Formula, Case, Functional, Remark, Initial-state contribution to the defect-induced Hf 4f binding-energy shift of an atom 2.1 Å from the defect's center [eV], "Defect-induced ΔE_B(Hf 4f) (initial state, one atom 2.2 Å from the defect center, lower of 2 distinct values there) [eV]", "Initial-state ΔBE(Hf 4f) due to the defect (single atom, higher ΔBE of 2 site types 2.2 Å from defect center) [eV]", Initial-state contribution to the defect-induced O 1s binding-energy shift of an atom 2.3 Å from the defect's center [eV], Initial-state contribution to the defect-induced O 1s binding-energy shift of an atom 2.6 Å from the defect's center [eV], "Defect-induced ΔE_B(O 1s) (initial state, one atom 2.7 Å from the defect center, lower of 2 distinct values there) [eV]"
layer of (001)-oriented m-HfO2 with an amorphous SiO2 underlayer, "O vacancy (charge +1; spin moment 1 μB; 5.9 Å into the monoclinic HfO2 from the interface; nearest its centre are Hf at 2.1 Å, Hf at 2.2 Å and Hf at 2.2 Å) in a stack", PBEsol on HSE06 geometries, atoms' shifts narrowly missed their lab check; one small model of the interface, 0.27, 0.17, 0.33, 0.53, 0.37, 0.27